First-principles data

crystal	method	result
oxygen adsorbed on Ir(111)	RPA (GPAW)	O adsorption energy at 1/4 ML -1.63 eV; O adsorption energy from 1/4 to 1/2 ML -1.38 eV; O adsorption energy from 1/2 to 1 ML -0.41 eV
O/Ta(110) at -3.5% strain	the mean of r2SCAN and BEEF-vdW	O adsorption energy at 1/4 ML -4.79 eV; change in work function at 1/4 ML -0.31 eV; energy of swapping the top two layers under oxygen 0.00 eV/atom
O/Pt(111) at +2% strain	r2SCAN (VASP, free layers: 2, k points: 12, layers: 4, spin orbit: False)	O adsorption energy at 1/4 ML -1.43 eV; O adsorption energy from 1/4 to 1/2 ML -0.915 eV; change in work function at 1/4 ML 0.11 eV; upright O vibration at 1/4 ML 457 cm⁻¹
oxygen on a monolayer of Zn on Zn on Rh(111)	PET-MAD (a learned potential)	O adsorption energy at 1/4 ML -3.00 eV; O adsorption energy from 1/4 to 1/2 ML -2.71 eV; O adsorption energy from 1/2 to 1 ML -0.233 eV; upright O vibration at 1/4 ML 375 cm⁻¹
O/Ir_2ML/Rh(111) (-2% strain)	PET-MAD (a learned potential)	O adsorption energy at 1/4 ML -2.66 eV; O adsorption energy from 1/4 to 1/2 ML -2.22 eV; O adsorption energy from 1/2 to 1 ML -0.681 eV; upright O vibration at 1/4 ML 542 cm⁻¹
atomic oxygen on the Al monolayer supported on Pt/Ru(0001) at a strain of -0.5%	HSE06 (VASP, free layers: 2, layers: 5)	O adsorption energy at 1/4 ML -4.57 eV; O adsorption energy from 1/4 to 1/2 ML -4.71 eV; O adsorption energy from 1/2 to 1 ML -5.06 eV; change in work function at 1/4 ML 0.26 eV
O/Be(1 ML)/Cu/Be(0001) system subjected to +6.7% strain	PET-MAD (a learned potential)	O adsorption energy at 1/4 ML -5.38 eV; O adsorption energy from 1/4 to 1/2 ML -6.17 eV; O adsorption energy from 1/2 to 1 ML -5.72 eV; upright O vibration at 1/4 ML 410 cm⁻¹
O/Be(0001) at -4.9% strain	r2SCAN (our DFT code)	O adsorption energy at 1/4 ML -3.54 eV; O adsorption energy from 1/4 to 1/2 ML -2.82 eV; O adsorption energy from 1/2 to 1 ML 0.315 eV; upright O vibration at 1/4 ML 568 cm⁻¹
oxygen on Co(0001)	the mean of r2SCAN and BEEF-vdW	O adsorption energy at 1/4 ML -2.59 eV; O adsorption energy from 1/4 to 1/2 ML -1.70 eV; O adsorption energy from 1/2 to 1 ML -0.842 eV; upright O vibration at 1/4 ML 503 cm⁻¹; energy of swapping the top two layers under oxygen 0.00 eV/atom
oxygen adsorbed on Sc(0001)	the mean of r2SCAN and BEEF-vdW	O adsorption energy at 1/4 ML -6.50 eV; O adsorption energy from 1/4 to 1/2 ML -6.46 eV; O adsorption energy from 1/2 to 1 ML -6.43 eV; change in work function at 1/4 ML 0.05 eV; upright O vibration at 1/4 ML 283 cm⁻¹; energy of swapping the top two layers under oxygen 0.00 eV/atom
O/Cu(111) at +1.5% strain	r2SCAN (VASP, four layers)	O adsorption energy at 1/4 ML -1.78 eV; change in work function at 1/4 ML 0.95 eV; upright O vibration at 1/4 ML 468 cm⁻¹
oxygen on Os(0001) at +1% strain	PET-MAD (a learned potential)	O adsorption energy at 1/4 ML -3.58 eV; O adsorption energy from 1/4 to 1/2 ML -3.17 eV; O adsorption energy from 1/2 to 1 ML -2.55 eV; upright O vibration at 1/4 ML 511 cm⁻¹
O/Al/V/Al(111)	r2SCAN (our DFT code)	O adsorption energy at 1/4 ML -4.27 eV; change in work function at 1/4 ML -0.19 eV; upright O vibration at 1/4 ML 342 cm⁻¹
O/Au(111) at +2% strain	HSE06 (our DFT code)	O adsorption energy at 1/4 ML 0.272 eV; change in work function at 1/4 ML 0.70 eV
O/Mg(1 ML)/Ir/Mg(0001) system subjected to -2.5% strain	PET-MAD (a learned potential)	O adsorption energy at 1/4 ML -5.43 eV; O adsorption energy from 1/4 to 1/2 ML -4.98 eV; O adsorption energy from 1/2 to 1 ML -4.08 eV; upright O vibration at 1/4 ML 382 cm⁻¹
O/Zr(0001) at +2% strain	the mean of r2SCAN and BEEF-vdW	O adsorption energy at 1/4 ML -6.12 eV; O adsorption energy from 1/4 to 1/2 ML -5.93 eV; O adsorption energy from 1/2 to 1 ML -5.30 eV; upright O vibration at 1/4 ML 413 cm⁻¹; energy of swapping the top two layers under oxygen 0.00 eV/atom
O/Ni(111) at +1% strain	PET-MAD (a learned potential)	O adsorption energy at 1/4 ML -3.64 eV; O adsorption energy from 1/4 to 1/2 ML -2.71 eV; O adsorption energy from 1/2 to 1 ML -0.985 eV; upright O vibration at 1/4 ML 533 cm⁻¹
oxygen on a monolayer of Mo on Nb on Mo(110) at +6% strain	PET-MAD (a learned potential)	O adsorption energy at 1/4 ML -5.36 eV; O adsorption energy from 1/4 to 1/2 ML -4.92 eV; O adsorption energy from 1/2 to 1 ML -4.36 eV; upright O vibration at 1/4 ML 405 cm⁻¹
O/Re(0001) at -1.3% strain	r2SCAN (VASP)	O adsorption energy at 1/4 ML -3.66 eV; O adsorption energy from 1/4 to 1/2 ML -3.58 eV; change in work function at 1/4 ML 0.19 eV; upright O vibration at 1/4 ML 571 cm⁻¹
chemisorbed O on 1 ML Be/Ir(111) strained by -1.4%	PET-MAD (a learned potential)	O adsorption energy at 1/4 ML -6.39 eV; O adsorption energy from 1/4 to 1/2 ML -5.59 eV; O adsorption energy from 1/2 to 1 ML -6.12 eV; upright O vibration at 1/4 ML 573 cm⁻¹
chemisorbed O on 1 ML Co/Cu(111) strained by +7.5%	the mean of r2SCAN and BEEF-vdW	O adsorption energy at 1/4 ML -3.56 eV; upright O vibration at 1/4 ML 378 cm⁻¹; energy of swapping the top two layers under oxygen 0.57 eV/atom
O/Al(111) at -2% strain	PET-MAD (a learned potential)	O adsorption energy at 1/4 ML -5.40 eV; O adsorption energy from 1/4 to 1/2 ML -5.55 eV; O adsorption energy from 1/2 to 1 ML -5.87 eV; upright O vibration at 1/4 ML 417 cm⁻¹
atomic oxygen on the Re monolayer supported on Pd(111)	PET-MAD (a learned potential)	O adsorption energy at 1/4 ML -4.62 eV; O adsorption energy from 1/4 to 1/2 ML -4.38 eV; O adsorption energy from 1/2 to 1 ML -3.88 eV; upright O vibration at 1/4 ML 498 cm⁻¹
oxygen adsorbed on Mo(110)	r2SCAN (our DFT code, four layers)	O adsorption energy at 1/4 ML -4.45 eV; change in work function at 1/4 ML -0.01 eV; upright O vibration at 1/4 ML 495 cm⁻¹